DFT results

Compound, Symmetry, Method, Result
Pb4SnSeTe4, R3m, PET-OMAD-S (machine-learned potential), elastic constant C44 40.48 GPa
tetragonal ordered Sc0.8In0.2N, I4/m, PET-OMat-S (machine-learned potential), elastic constant C44 143.9 GPa; Poisson's ratio (Hill average) 0.215; longitudinal speed of sound in a polycrystal 8.336 km/s; transverse speed of sound in a polycrystal 5.024 km/s; elastic Debye temperature 725.9 K
hexagonal HfWN2 (hafnium tungsten nitride), P-6, MACE-MPA-0 (machine-learned potential), elastic constant C44 85.10 GPa; highest zone-centre vibration of the computed cell 545.7 cm⁻¹; Poisson's ratio (Hill average) 0.404
rhombohedral NbTaLiNaO6, R3, MACE-MPA-0 (machine-learned potential), elastic constant C44 47.51 GPa; highest zone-centre vibration of the computed cell 895.9 cm⁻¹; energy of mixing from Li2TaNbO6 and Na2TaNbO6 in the R3 structure 17.70 meV/atom; Poisson's ratio (Hill average) 0.259; longitudinal speed of sound in a polycrystal 5.558 km/s; transverse speed of sound in a polycrystal 3.171 km/s